Task: estimate the transition-state theory with Eckart tunneling on r2SCAN-D4//ωB97X-D3(BJ) result for the gas-phase reaction HfCpCl3 + cyclo[NHSiH2NHSiH2] → Hf(NHSiH2NHSiH2(cyclo[CHCHCHCHCH]))Cl3 (second reactant: a molecular model of a silazane ring of two Si; surface modeled: silicon nitride) (remark: not checked against measurements; another of the model's groups binds in the highest saddle, which may lie too low; a structure keeps a stray imaginary mode).
Answer: log10 of the bimolecular rate constant in cm³/(molecule·s) at 100 °C (high-pressure limit) -27.0, log10 of the bimolecular rate constant in cm³/(molecule·s) at 200 °C (high-pressure limit) -24.8, log10 of the bimolecular rate constant in cm³/(molecule·s) at 300 °C (high-pressure limit) -23.3 and log10 of the bimolecular rate constant in cm³/(molecule·s) at 400 °C (high-pressure limit) -22.3

Q: What does HSE06-D3(BJ)//r2SCAN+rVV10 give for the reaction GaH(g) + NH2* → NH(GaH2)* (insertion in a surface bond) at a surface Al atom on H-passivated AlN(0001), except at the reaction site (H-covered to 0.75 monolayer, next to an H-covered Al, 1.00 nm² periodic surface cell) (remark: not checked against measurements; the surface rearranged as it relaxed)?
A: The adsorption energy before reaction, E(adsorbed) − E(separated) is -2.84 eV and the product energy referenced to the separated reactants is -2.19 eV.

Task: estimate the HSE06 band edges on the r2SCAN+rVV10 line-up result for a shorted metal-ferroelectric-metal structure of Pca2_1 ZrO2(001) with Ti(0001) as top and bottom electrodes (abrupt-interface single-domain slab with 8 cation planes, film lattice imposed in plane on hcp Ti, zero of polarization at cubic fluorite) (remark: this method missed its lab check; the film became distorted at an interface).
Answer: electron SBH at the interface on the tail side of the polarization vector 1.08 eV, Φn (P pointing toward the interface) 1.00 eV, hole Schottky barrier height with polarization pointing away from the interface 4.45 eV and Schottky barrier for holes ΦBp (P toward the contact) 4.53 eV

Task: estimate the HISS result for N_O in amorphous In-Ga-Zn-O (In:Ga:Zn = 1:3:2) (O site, first coordination shell in the undefected structure: 2 Ga (1.86, 1.89 Å) + 1 In (2.19 Å)) (remark: a learned potential made the glass; not checked against measurements, and a related check on crystals missed; a single hole may be bound too weakly; one site in one model).
Answer: (0/-1) thermodynamic transition level below the conduction band edge 2.09 eV and (0/-1) thermodynamic transition level above the valence band edge 1.68 eV

Q: What does rev-vdW-DF2 give for bulk solid Ga(C7H13N)Cl2H (C7H13N structure in SMILES: C1CN2CCC1CC2) (molecular crystal, space group Pbcm, 4 formula units per primitive cell) (remark: this method missed its lab check on differences between like compounds; melting and decomposition are ignored; this method overstates metal-organics' vapor pressures, on average over tenfold; this functional's sublimation energies depend on the pseudopotentials)?
A: The vapour pressure at 25 °C expressed as log₁₀(p/Pa) is -3.7, the vapour pressure at 100 °C expressed as log₁₀(p/Pa) is 0.0, the vapour pressure at 150 °C expressed as log₁₀(p/Pa) is 1.8, the vapour pressure at 200 °C expressed as log₁₀(p/Pa) is 3.1 and the T_subl at p_sat = 1 Torr is 435 K.

Q: What does rev-vdW-DF2//r2SCAN+rVV10 give for the reaction O-H* + SiMe2(NMe2)2 → O-SiMe2(NMe2)* + HNMe2 (first ligand exchange) on hydroxylated α-Al2O3(0001), with 15.3 bridging OH per nm² (1.37 nm² cell) (remark: r2SCAN+rVV10 missed its lab check on barriers)?
A: The energy barrier measured from the adsorbed state is 1.85 eV, the transition-state energy relative to the separated reactants is 1.12 eV, the reverse activation barrier measured from the adsorbed final state is 2.40 eV and the ΔE‡_overall, largest rise from any state to a subsequent one, desorption step included is 1.85 eV.

Task: estimate the r2SCAN + spin-orbit coupling result for cubic Laves phase LaPt2 (r2SCAN-relaxed structure).
Answer: G/A (ballistic) across (001) 0.266 ×10¹⁵ S/m², G/A (ballistic) across (110) 0.274 ×10¹⁵ S/m² and G/A (ballistic) across (111) 0.282 ×10¹⁵ S/m²

Task: estimate the r2SCAN+rVV10 result for an m-Hf0.5Zr0.5O2 (010) slab in vacuum (P21/c, 6 cation layers) (Hf/Zr alternating plane by plane, εxx = εyy = -3%, unpassivated) (remark: this method missed its lab check).
Answer: cation layer 1–2 spacing change vs. bulk (layer 1 on the higher-E_vac side) -7.3 %, cation layer 2–3 spacing change vs. bulk (layer 1 on the higher-E_vac side) 2.1 %, cation layer 3–4 spacing change vs. bulk (layer 1 on the higher-E_vac side) -0.5 %, cation layer 4–5 spacing change vs. bulk (layer 1 on the higher-E_vac side) 2.0 % and cation layer 5–6 spacing change vs. bulk (layer 1 on the higher-E_vac side) -7.0 %